Calculated properties

With DFT (PBEsol), we obtain for ferroelectric orthorhombic Hf0.5Zr0.5O2 (space group Pca21) with 6.25% of the anion sites occupied by Se (stress-free, one quasi-random Hf16Zr16O60Se4 cell) (remark: not checked against measurements) a ⟨ε_∞⟩ of 6.08.
Calculations on an O atom (bonded to 3 Ga and 1 Zn; to 2 Ga and 1 Zn without the defect; 2.80 Å from the defect) at interstitial H (charge -1; as a hydroxyl; nearest metals Ga at 2.4 Å, Ga at 2.6 Å, Ga at 2.9 Å, Zn at 3.0 Å and Ga at 3.1 Å) in amorphous oxide of Ga and Zn in the atomic ratio 2:1 with LAK on r²SCAN geometries (remark: such values missed their lab check; a learned potential made the glass; metals trap two of the electrons) yield a ¹⁷O quadrupolar coupling constant C_Q of 2.18 MHz.
Calculations on the Si_{i} defect in 3C-SiC (3C polytype, charge +3, spin 1/2, about C3v symmetry, nucleus: C with 4 Si at 1.87 to 1.91 Å, 4.73 Å from the atom with the most spin, mean of 3 alike) with r²SCAN on HSE06 geometries (remark: the cell is far too small for this state; in a test radical the isotropic part was over 25% off the all-electron value) yield a carbon-13 contact hyperfine coupling of 22.1 MHz and an axial component b of the carbon-13 hyperfine tensor (A∥ = a + 2b) of 0.04 MHz.
Calculations on the reaction Sn-O-H* + ZnEt2 → Sn-O-ZnEt* + C2H6 (next cycle's ligand exchange; following O-H* + SnCl4 → O-SnCl3* + HCl and then O-SnCl3* + H2O → O-SnCl2(OH)* + HCl and then O-SnCl2(OH)* + H2O → O-SnCl(OH)2* + HCl and then O-SnCl(OH)2* + H2O → O-Sn(OH)3* + HCl; the grafted Sn is bonded to one O and one OH of the surface) on OH-terminated α-cristobalite SiO2(101) with 4.9 OH nm⁻² as single silanols (1.63 nm² cell) with r²SCAN+rVV10 (remark: not checked against measurements; the starting surface has a lower form) yield an adsorption energy prior to reaction (negative values indicate binding) of -0.85 eV, an E(separated products) − E(separated reactants) of -1.47 eV, a ΔE_rxn (separated reactants → separated products, best site found) of -1.55 eV, a net energy change for adsorption plus surface reaction, starting from separated reactants and excluding product desorption of -1.77 eV and a desorption energy of the gas-phase product of 0.31 eV.
Calculations on the O_{N}–V_{B} pair in zinc blende BN (charge -1, spin 1/2, about Cs symmetry, nucleus: N with 3 B at 1.51 to 1.52 Å, with the most spin) with r²SCAN on HSE06 geometries yield a ¹⁴N NQCC of 1.72 MHz and a ∫(ρ↑ − ρ↓) dV over the atom's Voronoi cell of 0.567 electrons.
Calculations on a surface O atom (bonded to H and 2 Al, and to Ni of the adsorbate; donating 2 H bonds to O; 0.1 Å above the adsorbate-free surface's top heavy atom) beside the adsorbed product of the step Ni(CO)4 → Ni(CO)3* + CO on (0001)-oriented α-Al2O3 with its surface hydroxylated to 15.3 bridging OH per nm² (coverage 0.73 per nm²) with r²SCAN+rVV10 (remark: the product may have lower forms) yield a length of the O–H bond of 0.98 angstrom, a d_min(O–Al) of 1.86 angstrom, a max. O-Al bond distance of 2.02 angstrom, an O–Ni bond length to the adsorbate of 2.12 angstrom and a d_min(H···O) as H-bond donor of 2.03 angstrom.
With r2SCAN meta-GGA, we obtain for an O atom (bonded to 2 In and 1 Zn; 3.80 Å from the defect) at an O vacancy (charge +2; the missing O was bonded to 2 In and 1 Ga; nearest metals Ga at 1.7 Å, In at 2.1 Å, In at 2.3 Å, In at 3.2 Å and Ga at 3.3 Å) in amorphous In-Ga-Zn oxide (In:Ga:Zn = 3:1:1) (remark: such values missed their lab check; a learned potential made the glass) a ¹⁷O quadrupolar coupling constant C_Q of 5.01 MHz and an electric field gradient asymmetry parameter of 0.88.
Calculations on one impact of a neutral 75 eV Ar atom on Si(100)-2×1 fully covered by Br-Si-Si-Br dimers (incident along the normal, aimed at a point 0.1 Å from the highest Si atom, on a line that passes 0.77 Å from Br 2.1 Å above the top and 0.10 Å from Si at the top, slab at 0 K, depths below the host's highest atom, negative above it) with r²SCAN molecular dynamics (remark: one trajectory, not a mean) yield a distance of the incident particle from the nearest target atom 0.7 fs into the simulation of 3.85 angstrom, a distance of the incident particle from the nearest target atom 4.1 fs into the simulation of 3.22 angstrom, a distance of the incident particle from the nearest target atom 7.5 fs into the simulation of 2.59 angstrom, a distance of the incident particle from the nearest target atom 11 fs into the simulation of 1.99 angstrom, a distance of the incident particle from the nearest target atom 14.7 fs into the simulation of 1.47 angstrom and a distance of the incident particle from the nearest target atom 17.4 fs into the simulation of 1.35 angstrom.
With r²SCAN+rVV10, we obtain for single Sc atom on suspended single-layer GaSe with one V_Se in the top face (where it lands from below) (remark: this method missed its lab check) a height above the mid-plane of the sheet of -3.56 angstrom.
Calculations on a Si dangling bond (backed by three N) with Al in place of the Si near the interface of Si3N4 on the polar faces of Al0.25Ga0.75N (1.0 Å into the amorphous Si3N4 from interface 2, the N face, (000-1), of Al0.25Ga0.75N against Si3N4) with HSE06 hybrid DFT (remark: one site in one model; a hybrid's energy for a metal is a doubtful reference; not checked against measurements) yield a passivation reaction energy (negative if exothermic) exchanging atoms with fcc Al and Si (Fermi level at mid-gap of Al0.25Ga0.75N) of -0.56 eV.
With transition-state theory on rev-vdW-DF2 with r²SCAN+rVV10's prefactor, we obtain for a single Au adatom on monolayer 1T-PtSe2 (remark: the same calculation in r2SCAN+rVV10 missed its lab check on barriers) a hopping rate per path in the easiest direction at 25 °C of 1.1e+09 s⁻¹, a hopping rate per path in the easiest direction at 100 °C of 4.4e+09 s⁻¹, a hopping rate per path in the easiest direction at 250 °C of 2.1e+10 s⁻¹ and a hopping rate per path in the easiest direction at 400 °C of 5.1e+10 s⁻¹.
With transition-state theory on rev-vdW-DF2//r²SCAN+rVV10, we obtain for the reaction N2H4 → NHNH2* + H* (dissociative adsorption) on uncovered Nb(110) surface (1.23 nm² cell) (remark: r2SCAN+rVV10 missed its lab check on barriers) a log10[k(100 °C)/s⁻¹], starting from the adsorbed state of 9.2, a log10[k(200 °C)/s⁻¹], starting from the adsorbed state of 9.9, a log10[k(300 °C)/s⁻¹], starting from the adsorbed state of 10.3 and a log10[k(400 °C)/s⁻¹], starting from the adsorbed state of 10.7.
Calculations on Cu on Si's site near the interface of pseudomorphic Si0.75Ge0.25 on Si(001) (2.0 Å into the Si from interface 1, at a site bonded to 4 Si, Fermi level at the VBM of Si0.75Ge0.25, against fcc Cu and Si) with r2SCAN meta-GGA (remark: one site in one model; not checked against measurements) yield an E_f (q = +1) of 2.48 eV, an E_f (q = 0) of 2.33 eV, an E_f (q = -1) of 2.42 eV and an E_f (q = -2) of 2.91 eV.
Calculations on the band of the C-C stretch of CH2 bonded to C and Si (mixed with the rock of CH3 bonded to C; wag of CH2 bonded to C and Si; the higher in wavenumber of 2 such; one mode per cell) at the reacting site after the step O-H* + Si(nPr)Cl3 → O-Si(nPr)Cl2* + HCl on hydroxylated (-111) surface of monoclinic HfO2 with 2.3 terminal OH/nm² and 2.3 bridging OH/nm² (1.3 nm² cell) with rev-vdW-DF2 (remark: the product may have lower forms) yield a mean length of the bonds involved in the stretch of 1.533 angstrom.
Calculations on an O atom (bonded to 2 Ga and 1 Zn; 2.96 Å from the defect) at interstitial H (charge -1; as a hydroxyl; nearest metals Zn at 2.7 Å, In at 2.7 Å, In at 3.1 Å, Zn at 3.2 Å and Ga at 3.3 Å) in amorphous In-Ga-Zn oxide (In:Ga:Zn = 1:4:1) with LAK on r²SCAN geometries (remark: such values missed their lab check; a learned potential made the glass; metals trap two of the electrons, and in HSE06 such forms are almost never as stable as charge +1) yield a ¹⁷O quadrupolar coupling constant C_Q of 4.50 MHz.
With LAK on r²SCAN geometries, we obtain for an O atom (neighbours Zn at 1.87 Å (which has 3 O), Zn at 1.98 Å (4 O), Zn at 2.04 Å (4 O), Zn at 2.07 Å (5 O); 2.93 Å from the defect) at an O vacancy (charge +2; the missing O was bonded to 2 Ga and 1 Zn; nearest metals Ga at 1.4 Å, Zn at 2.2 Å, Ga at 2.5 Å, Zn at 2.7 Å and Zn at 2.8 Å) in amorphous In-Ga-Zn-O (In:Ga:Zn = 2:1:3) (remark: such values missed their lab check; a learned potential made the glass; includes a lasting rearrangement of the glass) a ¹⁷O quadrupolar coupling constant C_Q of 1.11 MHz and an electric field gradient asymmetry parameter of 0.35.
Calculations on the reaction Rh(EtCp)(chd)* → Rh(chd)* + (EtCp)* on Rh(111) precovered with 7.6 CO per nm² (1.57 nm² cell, chd: 1,3-cyclohexadiene) with rev-vdW-DF2 (remark: a lower path may have been missed; DFT didn't follow the whole path) yield a Rh-C bond length in the transition state (breaking bond) of 2.55 angstrom, a magnitude of the imaginary vibrational wavenumber at the saddle point, slab kept rigid of 42 1/cm, a net adsorbate charge at the transition state from Bader analysis of 0.86 e and a ZPE difference between transition state and initial state of 0.00 eV.
Calculations on dissolved Be in MoP (P-6m2) (rich limits set by the pure elements or spontaneous vacancies, ignoring other compounds) with PBEsol on r²SCAN geometries (remark: the same calculation in r2SCAN missed its lab check) yield an equilibrium activation energy for diffusion by the P vacancy mechanism, relative to its most stable site (Mo-rich limit) of 3.80 eV and an activation energy for P-vacancy-mediated diffusion at equilibrium under P-rich conditions, referenced to the most stable site of 5.70 eV.
With r²SCAN+rVV10, we obtain for the band of the Al-Cl stretch of Cl bonded to Al (one mode per cell) at the reacting site after the step MoCl5 → MoCl4* + Cl* on Al(111) (clean) (1.1 nm² cell) (remark: not checked against measurements; the product may have lower forms) a surface-normal component of the infrared intensity per cell of 12 km/mol.
With HSE06 on r²SCAN geometries, we obtain for an O atom (bonded to 2 In and 2 Ga at 1.88 to 2.32 Å) in amorphous In-Ga oxide (In:Ga = 1:5) (defect-free, quenched sample 8) (remark: such values missed their lab check; a learned potential made the glass) a ¹⁷O quadrupolar coupling constant C_Q of 1.88 MHz.
Calculations on the B_{Al}–Mg_{Al} pair in AlN (charge 0, spin 1/2, about Cs symmetry, nucleus: Al with 4 N at 1.89 to 1.90 Å, 4.6 Å from the atom with the most spin, mean of 2 alike) with PBEsol on HSE06 geometries yield a ²⁷Al quadrupolar coupling constant of 0.97 MHz and a ∫(ρ↑ − ρ↓) dV over the atom's Voronoi cell of 0.005 electrons.
With DFT-LDA, we obtain for wurtzite AlN with 16.7% Ca and 16.7% Zr on the cation sublattice ((0001) film at +3% biaxial strain, one quasi-random Al32Ca8Zr8N48 cell, uniform polarization reversal through the layered hexagonal structure) (remark: not checked against measurements) an energy barrier for polarization reversal of 108.6 meV per formula unit, an E_reversed − E_initial (dopants fixed in place) of -19.4 meV per formula unit and a switched charge density along c divided by two (P_s) of 90.7 μC/cm2.
Calculations on a Zn atom (bonded to 4 O; 3.15 Å from the defect) at an O vacancy holding one H (charge -1; as H on metal; the missing O was bonded to 1 In, 2 Ga and 1 Zn; nearest metals Ga at 1.8 Å, Ga at 2.2 Å, In at 2.5 Å, Ga at 3.0 Å and Zn at 3.2 Å) in amorphous In-Ga-Zn-O (In:Ga:Zn = 3:2:1) with r2SCAN meta-GGA (remark: such values missed their lab check; a learned potential made the glass; it may ionize in a larger cell; metals trap two of the electrons, and in HSE06 such forms are almost never as stable as charge +1; includes a lasting rearrangement of the glass) yield an electric quadrupole interaction constant C_Q(⁶⁷Zn) of 35.6 MHz and an electric field gradient asymmetry parameter of 0.61.
Calculations on the band of the scissor of CH2 bonded to C and Ru (mixed with the C-C stretch of CH2 bonded to C and Ru; 2 modes per cell) at the reacting site after the step Ru(dmbd)(CO)3 → Ru(dmbd)(CO)2* + CO* (dmbd = 2,3-dimethylbutadiene) on Mo(110) (clean) (1.1 nm² cell) with r²SCAN+rVV10 (remark: such values missed their lab check in r2SCAN+rVV10; the product may have lower forms) yield a lowest harmonic normal-mode frequency within the band of 1494 1/cm and a position of the band's highest-lying mode in the harmonic approximation of 1504 1/cm.